Computed values

At the PBE0-D3(BJ) level, the gas-phase reaction InH2(OSiMe3) → InH2 + OSiMe3 shows an initial-state In-O bond length for the ligand that is lost of 1.986 Å, a sum of Wiberg-Mayer bond orders to the leaving ligand of 0.77, an inverse compliance constant of the breaking bond of 286 N/m, a q_Bader(leaving ligand) in the reactant of -0.68 e and a D_e (frozen fragment geometries) of 408 kJ/mol.